Computed values

With PBE0-D3(BJ)//ωB97X-D3(BJ), we obtain for cleavage of the CH2CH2SH–SH bond in gas-phase HSCH2CH2SH (parent molecule: 1,2-ethanedithiol) (remark: not checked against measurements) a bond dissociation energy at 0 K of 3.07 eV.
With PBE0-D3(BJ)//ωB97X-D3(BJ), we obtain for Br atom loss from gaseous RuO2Br to form RuO2 (remark: not checked against measurements) a bond dissociation energy at 0 K of 2.87 eV.